{"compound": "CsAg₂MoBr₈ (cesium silver molybdenum bromide)", "space_group": "#2", "method": "r2SCAN+U+rVV10", "effective density of valence states at 300 K [per cm³]": 1.7e+20, "distance to the next valence band of its spin [eV]": 0.03, "distance to the valence top of the other spin [eV]": 0.06}
{"compound": "SrMn(PO₄)₂", "space_group": "#147", "method": "r2SCAN+U", "effective density of valence states at 300 K [per cm³]": 2.7e+20, "distance to the next valence band of its spin [eV]": 0.00, "distance to the valence top of the other spin [eV]": 0.05}
{"compound": "Tl2SrUBr8", "space_group": "P-1", "method": "r2SCAN+U", "effective density of valence states at 300 K [per cm³]": 4.7e+20, "distance to the next valence band of its spin [eV]": 0.00, "distance to the valence top of the other spin [eV]": 0.00}
{"compound": "Cs₂VBr₂Cl₄", "space_group": "#139", "method": "r2SCAN+U+rVV10", "effective density of valence states at 300 K [per cm³]": 9.5e+19, "distance to the next valence band of its spin [eV]": 0.03, "distance to the valence top of the other spin [eV]": 0.09}